Calculated properties

We ran DFT-LDA on BaPb3Se4 in Cmmm (remark: doubtful) and found that its hole effective mass (harmonic mean over directions) is 0.120 m_0.

When Li4HCl2Br in P2/m is calculated with DFT (PBEsol) (remark: doubtful), the hole effective mass (harmonic mean over directions) is 1.634 m_0.

We ran optB88-vdW on YIn2ScO6 in P1 (remark: doubtful) and found that its hole effective mass (harmonic mean over directions) is 3.313 m_0.

When Fr2RbBiH5F in I4mm is calculated with DFT (PBEsol), the hole effective mass (harmonic mean over directions) is 1.378 m_0 and the highest zone-center phonon frequency of the computed cell is 1363 cm-1.

We ran DFT (PBEsol) on NaAgAl2S2Te2 in C2 (remark: doubtful) and found that its hole effective mass (harmonic mean over directions) is 0.442 m_0.

When Cu2HgGeS3Te in Cm is calculated with HSE06 hybrid DFT (remark: doubtful), the hole effective mass (harmonic mean over directions) is 0.390 m_0.

We ran MVS on Cd2MgZn3Se6 in P1 and found that its hole effective mass (harmonic mean over directions) is 0.399 m_0.

When CuSn2GaO4 in C2/m is calculated with r2SCAN meta-GGA, the hole effective mass (harmonic mean over directions) is 1.054 m_0.

When InCdBiCl6 in P312 is calculated with r2SCAN meta-GGA, the hole effective mass (harmonic mean over directions) is 0.886 m_0.

When CuHg2AlS4 in I-42m is calculated with HSE06 hybrid DFT (remark: doubtful), the hole effective mass (harmonic mean over directions) is 0.454 m_0.

When Sr2ZnCdO2S2 in Cm is calculated with BEEF-vdW, the hole effective mass (harmonic mean over directions) is 0.570 m_0.

We ran MGGAC on SnSi5 in Cmc2_1 and found that its hole effective mass (harmonic mean over directions) is 0.337 m_0.

We ran BEEF-vdW on Ca4BiS2Br in I4/mmm and found that its hole effective mass (harmonic mean over directions) is 0.427 m_0, its GH is 26.14 GPa, its modulus of elasticity (Hill average) is 64.05 GPa, its elastic tensor component C11 is 88.49 GPa, its elastic tensor component C12 is 16.48 GPa and its elastic tensor component C13 is 15.92 GPa.

When YScV2O8 in I-4 is calculated with DFT-LDA (remark: doubtful), the hole effective mass (harmonic mean over directions) is 1.815 m_0.

We ran N12 on Zn2TiPbO6 in R3 (remark: doubtful) and found that its hole effective mass (harmonic mean over directions) is 1.938 m_0.

When Ba2Ag5LaSe5S in Cm is calculated with BEEF-vdW, the hole effective mass (harmonic mean over directions) is 0.663 m_0.

When Cd2Ge2PAs3 in C2 is calculated with AK13, the hole effective mass (harmonic mean over directions) is 0.159 m_0.

When Cd2As2O7 in C2/c is calculated with DFT (PBEsol) (remark: doubtful), the hole effective mass (harmonic mean over directions) is 1.618 m_0.

We ran DFT (PBEsol) on Cu3TaS2Te2 in Cmm2 and found that its hole effective mass (harmonic mean over directions) is 0.415 m_0.

When FrRb2Ag3P2 in R-3m is calculated with MS0 (remark: doubtful), the hole effective mass (harmonic mean over directions) is 0.711 m_0.

We ran r2SCAN meta-GGA on Ba3SrZn2P2Sb2 in Pm and found that its hole effective mass (harmonic mean over directions) is 0.225 m_0.

When K2O in P42/mnm is calculated with r2SCAN meta-GGA (remark: doubtful), the hole effective mass (harmonic mean over directions) is 4.042 m_0.

When Rb2Na2HfTe4 in C222 is calculated with r²SCAN+D3(BJ), the hole effective mass (harmonic mean over directions) is 0.866 m_0.

When Ba4As2BrI in R-3m is calculated with AM05 (remark: doubtful), the hole effective mass (harmonic mean over directions) is 1.308 m_0.

When Ba2SrCdS4 in P2/m is calculated with MS-B86bl, the hole effective mass (harmonic mean over directions) is 0.687 m_0.

When Cs2Li4BiSb in Pmm2 is calculated with HSEsol+SOC (remark: doubtful), the hole effective mass (harmonic mean over directions) is 0.307 m_0.

We ran SCAN on CsSrP in P4/nmm and found that its hole effective mass (harmonic mean over directions) is 1.068 m_0.

We ran r2SCAN meta-GGA on Cu3NbSe3Te in R3m and found that its hole effective mass (harmonic mean over directions) is 0.542 m_0.

We ran DFT (PBEsol) on Be3HgS4 in P-43m and found that its hole effective mass (harmonic mean over directions) is 0.542 m_0, its GH is 39.90 GPa, its modulus of elasticity (Hill average) is 103.7 GPa, its highest zone-center phonon frequency of the computed cell is 554.8 cm-1, its ΔE_mix vs. F-43m BeS and F-43m HgS is 99.38 meV atom⁻¹ and its Poisson's ratio (Voigt–Reuss–Hill average) is 0.299.

When BaZrSb2O8 in P-3m1 is calculated with DFT (PBEsol) (remark: doubtful), the hole effective mass (harmonic mean over directions) is 2.637 m_0.

We ran DFT (PBEsol) on MgGeZn2S4 in Pmm2 and found that its hole effective mass (harmonic mean over directions) is 0.753 m_0 and its highest zone-center phonon frequency of the computed cell is 388.6 cm-1.

We ran DFT-LDA on CaSnAs2 in I-42d and found that its hole effective mass (harmonic mean over directions) is 0.268 m_0.